With r2SCAN ΔSCF on r2SCAN+rVV10 geometries, we obtain for a surface Co atom (bonded to 9 Co, and to F of the adsorbate; 0.1 Å above the adsorbate-free surface's top heavy atom; one of 6 alike) beside intact adsorbed WF6 on bare Co(0001) (coverage 1.19 per nm²) (remark: its lab check passed, but had no case like this; partly dissociated, with a bond stretched by over 18%; its calibration, in a metal, may not carry over; about the mean of a spin-split line) a binding energy of the Co 2p3/2 photoemission line (zero at the Fermi level, calibrated using one measured line) of 778.31 eV.